HfC [Fm-3m], Co migration by the vacancy mechanism, on C's site, paired with a vacancy of C by DFT-r2SCAN (remark: not checked against measurements; a lower path may be missing; activation energies built on it missed their lab check) => migration energy for three-dimensional diffusion 2.69 eV, highest saddle-point energy for solute jumps, relative to the most stable solute–vacancy pair 0.60 eV
aqueous reaction Si(OH)3-NHSi(NH2)3 + HF2⁻ (Si–N scission, SiN_x cluster model), microsolvated by 3 extra waters, 1 mol/L etchant, associative route by r2SCAN-D4/SMD//B3LYP-D4 (remark: this method missed its lab check; the change with temperature is unreliable; ωB97M-V's Si-N barriers are far below those from measured etch rates) => log10 k (Eyring, per bond, k in s⁻¹, 80 °C, 1 M etchant) 3.5
tetragonal O3PbTi, Ir on the Ti site by DFT-r2SCAN => dNN(Ir–O) at q = +2 1.83 Å, distance of the Ir atom from the lattice site, charge +2 0.35 Å, dNN(Ir–O) at q = +1 1.81 Å, distance of the Ir atom from the lattice site, charge +1 0.33 Å, dNN(Ir–O) at q = 0 1.91 Å, distance of the Ir atom from the lattice site, charge 0 0.33 Å
aqueous reaction of HF with the Si model cluster SiH3-SiH3 that cleaves its Si–Si bond, +1 explicit H2O, [etchant] = 1 M, direct attack, no adduct formed by DLPNO-CCSD(T)/CBS//B3LYP-D4 plus ωB97M-V/SMD solvation (remark: this method missed its lab check; a structure keeps a stray imaginary mode) => ΔGTS vs. isolated reactants (Si–F formation + Si–Si scission + 2 H transfers, T = 25 °C) 160.4 kJ mol⁻¹
rearranged form of fluorinated hexagonal La2O3(0001), with F, after adsorbing 5.0 HF per nm², 1.20 nm² surface cell by r2SCAN+rVV10 (remark: a rebuilt layer, which a real surface needn't reach) => ΔV_vac relative to the unmodified surface, referenced to the bulk-like potential in the slab interior -0.52 eV
a free-standing (101) film of 6 cation layers cut from tetragonal (P42/nmc) Hf0.5Zr0.5O2, indexed on a 3.6 × 3.6 × 5.2 Å cell, Hf and Zr in alternate planes, bare, doped with 1 N for O and 1 F for O per 45 Å² cell, dopants in the middle layers by r2SCAN+rVV10 (remark: not checked against measurements; the doped film is only metastable) => N incorporation energy from HF and NH3 with H2O formed 1.959 eV per N, abs. change in face-to-face E_vac offset (doped vs. undoped) 0.14 eV
Ga vacancy holding 2 added H near the Al2SiO5-on-GaN(0001) interface, depth 3.5 Å in the GaN, Ga-polar (0001) face against Al2SiO5, interface 1 by DFT-HSE06 (remark: one site in one model; this method missed its lab check) => isotropic 14N hyperfine parameter at the most spin-polarized atom in charge state 0 33.8 MHz
amorphous-phase LaAlO3, one Kr atom, diffusion bottleneck in a single cell, its center 1.81 Å from the closest atom of the guest-free glass, closest contact d(Kr–O) = 2.56 Å by PBE0-D3(BJ) on r2SCAN+rVV10 geometries (remark: not checked against measurements; a learned potential made the glass; bonds of the glass change; what the saddle joins is unconfirmed; the barrier is only a lower bound for its path; a lower path may be missing) => percolation barrier for permeation through the glass, measured from the free gas 3.08 eV, bottleneck energy of the easiest diffusion path through the glass, relative to the most stable site 2.13 eV
erbium-doped ZrO2 in the polar Pca2_1 phase, Er on 6.25% of cation sites with compensating V_O on 1.56% of O sites, on a (001) polar-phase template at -2% epitaxial strain, in its own energetically favored orientation, one Zr30Er2O63 quasirandom configuration by DFT-PBEsol (remark: not checked against measurements; 4f levels left out) => calculated band gap Eg (counting any defect levels) 3.4 eV
dissociation of adsorbed N2H4 into 2 adsorbed NH2 on Rh(211) at a Cp precoverage of 1.7 nm⁻², surface cell area 1.78 nm² by rev-vdW-DF2 (remark: this method missed its lab check on clean surfaces' barriers; the search may have missed a lower arrangement of the layer) => forward activation barrier from the adsorbed reactant 0.33 eV, reverse reaction barrier with respect to separately adsorbed products 2.58 eV
reaction Ru(EtCp)(dmpd)* + O* → Ru(EtCp)* + CH3C(CH2)CHC(CH3)CH2O* on Ru(0001) precovered with 5.0 O per nm², 1.59 nm² cell, dmpd: 2,4-dimethylpentadienyl by r2SCAN+rVV10//rev-vdW-DF2 (remark: the same calculation in rev-vdW-DF2 missed its lab check on clean surfaces' barriers; the path may rise further; only an estimate, as no saddle converged) => Ea relative to separately adsorbed reactants 3.08 eV
protonolysis reaction SiH2F2(g) + H2(g) → SiH3F(g) + HF(g) by transition-state theory with Eckart tunneling on ωB97M-V//ωB97X-D3(BJ) (remark: this method missed its lab check on rates) => log10 of the reaction efficiency k/k_coll at 100 °C in the high-pressure limit -36.9, log10 of the reaction efficiency k/k_coll at 200 °C in the high-pressure limit -29.8, log10 of the reaction efficiency k/k_coll at 300 °C in the high-pressure limit -25.2, log10 of the reaction efficiency k/k_coll at 400 °C in the high-pressure limit -21.9